AsGa, vacancy–boron defect pair (V_Ga–B_Ga), charge 0, spin 3/2, about Cs symmetry, nucleus: As with 3 Ga at 2.45 to 2.46 Å, 4.33 Å from the atom with the most spin; DD-PBE0 on HSE06 geometries (remark: the ground state is unsure; the isotropic part lacks core polarization); ⁷⁵As isotropic hfcc: 93.6 MHz; ⁷⁵As dipolar hyperfine coupling A_dip (A∥ = A_iso + 2A_dip): 53.7 MHz